face-centered cubic Pd was studied in WC+SOC, where its DOS near EF (about ±0.2 eV) equals 2.221 states/eV per atom and its average Fermi velocity equals 2.840 10⁵ m/s.

tantalum niobium oxide (TaNbO5) [Pm, monoclinic] ((001)-plane biaxial strain: +3%) was studied in DFT-r2SCAN, where its calculated E_gap equals 1.80 eV.